Calculated properties

Within SevenNet-0 (machine-learned potential), Au5Ir (Cmmm) (remark: without LO-TO splitting) is found to have a highest optical phonon frequency at Γ of 120 cm^-1.